| Formula | Space group | Case | Method | Binding energy of one added C atom [eV] | Volume that one added C atom takes up [Å³] | Change of the cell's net moment with one C atom added [μB] |
|---|---|---|---|---|---|---|
| Fe21Al2B6 | #225 | carbon interstitial | r²SCAN | -1.27 | 3.4 | 0.28 |